RbTlInCl6 in P312 | r2SCAN+rVV10 | electric field gradient Vzz at In: -0.60 ×10²¹ V/m² | η of the EFG at In: 0.01 | modulus of the indium nuclear quadrupole coupling e²Qq/h: 11.2 MHz | position of the highest-frequency peak in the indium NQR spectrum: 1.86 MHz | electric field gradient Vzz at Cl: -10.1 ×10²¹ V/m² | η of the EFG at Cl: 0.85
Ba2Pt4AuSn3 in P-4m2 | r2SCAN | atomic volume: 24.0 Å3/atom
La2Al2Ge3 in C2/m | r2SCAN | real permittivity ε′ at 633 nm: 10 | optical dielectric constant (imaginary part, 633 nm): 17
monoclinic Na2PuTe4Zr in P2/m, #10 | r2SCAN+rVV10 | density of states at the Fermi level with spin-orbit coupling: 0.50 per eV per atom
triclinic CrGe2La6Se14 in P1, #1 | r2SCAN+rVV10 | DOS effective mass md* of the conduction band: 2.2 m_e | CB effective density of states at room temperature: 8.2e+19 per cm³ | energy distance to the next-lowest conduction band with the same spin orientation: 0.10 eV | exchange splitting between the conduction band minima of the two spin channels: 0.07 eV | effective mass of a hole (m*h): 6.9 m_e | density of states effective mass of holes: 4.1 m_e
tetragonal NiPd4Sc5 in P4/mmm, #123 | r2SCAN | incompressibility: 120 GPa
tetragonal LaPPd5 in P4/mmm, #123 | r2SCAN | lightness (L*): 77 | CIELAB red-green coordinate a*: -5 | b*: 6 | metric chroma C*ab: 8
Sc5Zn2Sb in I4/mcm | r2SCAN | mean Bader basin volume V_Bader of Sc: 14.0 Å^3 | mean Bader basin volume V_Bader of Zn: 28.6 Å^3 | mean Bader basin volume V_Bader of Sb: 39.4 Å^3